DFT results

EAM (force field) predicts that MgAg2Cu (I4/mmm) (+2.4% biaxial strain in the (110) plane, other dimensions held) (remark: without LO-TO splitting) has a top optical phonon of 286 cm⁻¹.
HSE06 gives AlAs$_2$Ga$_3$Sb$_2$ (Fmm2) (remark: without LO-TO splitting) a top optical phonon of 337 cm⁻¹.